gaseous SiF4(thf), name: tetrafluoro(tetrahydrofuran)silicon by G0W0@ωB97X-D3(BJ)//ωB97X-D3(BJ) (remark: not checked against measurements) → binding energy of occupied level 23 (counted from the highest, with levels of like energy grouped) 37.3 eV, binding energy of occupied level 24 (counted from the highest, with levels of like energy grouped) 38.3 eV